Simulation summary

We ran GGA-PBEsol on a (11$\bar{2}$0)-oriented surface of ordered Cs$_{0.5}$Rb$_{0.5}$YSe$_2$ [P$\bar{6}$m2] (6.3 Å slab) and found that its calculated smallest direct gap is 1.532 eV.

We ran LDA on ordered ZrS$_{0.2}$Se$_{1.8}$ [Cm] (remark: doubtful: it includes the strain energy of another functional's geometry) and found that its energy of formation is -1.4 eV per atom.

When a (001)-oriented film of MgZrN$_2$ (~11 Å thick ({11-20} of the parent hexagonal lattice), outermost Mg replaced by Cd) is calculated with HSE06, the calculated smallest direct gap is 2.412 eV.

When O3-type NaTiS$_2$ is calculated with HISS, the calculated band gap is 0.0 eV.

We ran r²SCAN on Zn-site Ga in Cu$_4$ZnAl [C2/m] (sublattice concentration 1/6) and found that its lattice constant a is 8.331 Å, its lattice constant b is 3.443 Å, its lattice constant c is 5.400 Å, its mean distance from the doped site to its 12 nearest neighbours is 2.599 Å and its change in volume per atom is 0.267 %.

When a neutral Co monovacancy in Hf$_3$Co$_4$Si$_4$ [Immm] (33-site supercell) is calculated with r²SCAN, the density of states within about 0.4 eV of the Fermi level is 0.578 states/eV per atom.

We ran GGA-PBEsol on a (100)-oriented surface of SrAu$_2$Sn$_2$ [P4/nmm] (7.0 Å slab) and found that its work function is 3.9 eV.

When a neutral N monovacancy (next to 3 Nb and 3 Zr) in ordered Hf$_{0.5}$Zr$_{0.5}$NbN$_2$ [P$\bar{6}$m2] (32-site supercell) is calculated with r²SCAN, the density of states within about 0.4 eV of the Fermi level is 0.370 states/eV per atom.

We ran HSEsol on the (100) surface of YIrZn [Cmcm] (6.2 Å film) and found that its calculated band gap is 0.0 eV.

When a neutral S monovacancy in a sheet of MnS$_2$ (36-site supercell) is calculated with r²SCAN, the net spin moment of the cell is 38 μB and the largest spin moment on one atom is 3.541 μB.

We ran r²SCAN on a neutral Ca vacancy (next to 12 Al and 4 Ca) in BaCa3Al8 [P3m1] (36-atom cell) and found that its mean outward shift of the defect site's first shell of neighbours is -0.025 Å and its largest shift of a host atom is 0.336 Å.

When Y-site La in MgY$_2$Ag$_5$ [I4/mmm] (sublattice concentration 1/8) is calculated with LDA, the density of states within about 0.4 eV of the Fermi level is 0.569 states/eV per atom.

When a neutral Cu interstitial in CsCaMnCl6 [C2] (27-atom cell) is calculated with r²SCAN, the largest shift of a host atom is 1.544 Å.

We ran PET-MAD-S 1.6 (machine-learned potential) on Au-site Cd in BaAuSn$_3$ [I4mm] (sublattice concentration 1/5) and found that its substitution energy is 0.8 eV.

When Sc2IrInO8 [Cmmm] is calculated with HISS, the density of states within about 0.4 eV of the Fermi level is 0.020 states/eV per atom.

We ran MACE-MPA-0 (machine-learned potential) on a (010)-oriented surface of Ni$_7$Al$_3$ [C2/m] (7.3 Å slab) and found that its surface energy is 2.4 J/m².

We ran WC on a (11$\bar{2}$0)-oriented surface of CsLiTeCl$_6$ [P312] (9.9 Å slab) and found that its ionization potential is 6.2 eV.

When a (110)-oriented surface of TiMoN [I4$_1$md] (7.4 Å slab) is calculated with MACE-MPA-0 (machine-learned potential), the surface energy is 2.4 J/m².

When the (10-10) surface of TaN [P-62m] (16.5 Å film) is calculated with r2SCAN+rVV10, the calculated band gap is 0.0 eV. Experiment gives bulk TaN (ε, hexagonal, P-62m) a band gap of 0 eV (a metal, no gap).

When O-site F (next to 1 Nb) in ordered LiTa$_{0.5}$Nb$_{0.5}$O$_3$ [Pmm2] (sublattice concentration 1/18) is calculated with GGA-PBEsol, the substitution energy is -0.5 eV.

We ran PET-OMat-S (machine-learned potential) on a (100)-oriented surface of CaPdAuAg [I$\bar{4}$m2] (4.2 Å slab) and found that its surface energy is 0.7 J/m².

When YRu4As12 [Im-3] is calculated with TPSS (remark: doubtful: it includes the strain energy of another functional's geometry), the energy of formation is -0.4 eV per atom.

We ran r2SCAN-L on a neutral Y monovacancy in Y$_2$PdCu$_3$Ga$_4$ [P$\bar{4}$m2] (30-site supercell) and found that its density of states within about 0.4 eV of the Fermi level is 0.479 states/eV per atom.

We ran GGA-PBEsol on BaMg3Ga2 [C2/m] (remark: without LO-TO splitting) and found that its top optical phonon is 271 cm⁻¹.

When neutral Ar at an interstitial site in Zr$_3$WN$_6$ [Cmc2$_1$] (40-atom cell, μ$_i$ = μ$_i$(pure element)) is calculated with r2SCAN-L (remark: doubtful: it includes the strain energy of another functional's geometry), the defect formation energy is 8.0 eV.

When Cd-site Hg (site 2 of 2) in ordered Cd$_{0.75}$Zn$_{0.25}$S [P$\bar{4}$m2] (sublattice concentration 1/12) is calculated with HSE06, the substitution energy is 1.1 eV.

When ordered PdGa$_{0.25}$Al$_{0.75}$ [R3] is calculated with GGA-PBEsol, the density of states within about 0.4 eV of the Fermi level is 0.271 states/eV per atom.

We ran r2SCAN+D3(BJ)-ATM on Ga-site Al in ReGaSi [P4/nmm] (sublattice concentration 1/16) and found that its calculated widest gap near the Fermi level is 0.337 eV and its calculated gap between filled and empty levels is 0.337 eV.

When ordered W$_{0.5}$Mo$_{0.5}$Si$_{0.5}$Ge$_{1.5}$ [Cm] is calculated with MACE-MPA-0 (machine-learned potential), the volume is 15 Å³ per atom.

When Cd substituting for Co in Co2ZrSi2 [I4/mmm] (25% Cd) is calculated with WC, the density of states within about 0.4 eV of the Fermi level is 0.616 states/eV per atom.

We ran LDA on a (001)-oriented surface of GeSi$_5$ [P2/c] (4.1 Å slab, dangling bonds saturated with H) and found that its electron affinity is 3.2 eV.

When CsFeMo2O8 [P-3] is calculated with MS0 (remark: not the ground state), the largest spin moment on one atom is 4.175 μB.